DFT results

At the PBE+D3(BJ) level, a neutral vacant S site (Va_S) (site 3 of 3) in ordered WS1.5Se0.5 (P-6m2) (36-atom supercell, referenced to the pure elements) shows a formation energy of 3.54 eV.
At the PBEsol level, the ZrNiSi2(100) surface (Pmn2_1) (7.7-Å-thick slab) shows a surface energy of 1.59 J/m².